fcc Cu Σ3(111)[1-10] symmetrical tilt grain boundary with F solute, one solute atom per 0.66 nm²; DFT-r2SCAN (remark: not checked against measurements); solute segregation energy at the fracture surface, lowest-energy site of both surfaces, relative to a substitutional site in bulk Cu (negative means attraction to the surface) -2.43 eV
Mn at the Cu/TiN coincidence phase boundary with (111) planes facing each other and Ti-terminated TiN, one solute atom per 0.66 nm², matched at 4:3 surface cells, rotated by 30°, TiN strained by -2.4% and -2.4%; DFT-r2SCAN (remark: not checked against measurements; an idealized interface, with no sites tried inside the TiN; the conductor would break within itself first); free-surface segregation energy of a solute from a substitutional site in bulk Cu to the TiN fracture surface (negative if bound) 0.35 eV